formula  space group  system  method  result
orthorhombic AlBNAs  Pmm2, #25  at 4 GPa  LDA  average DOS within approximately ±0.2 eV of the Fermi level 0.191 states/eV per atom; average band velocity magnitude at EF 8.496 10⁵ m/s
CaY2CrO6  R-3  -3% biaxial strain in the (0001) plane  PBEsol  average volume per atom 11.9 Å^3/atom
FeB-type HfSi  Pnma  -  PBE  average DOS within approximately ±0.2 eV of the Fermi level 0.215 states/eV per atom
hexagonal V₃Te₂Se  P6̄m2, #187  -  PBEsol  total magnetic moment per atom 0.88 μB per atom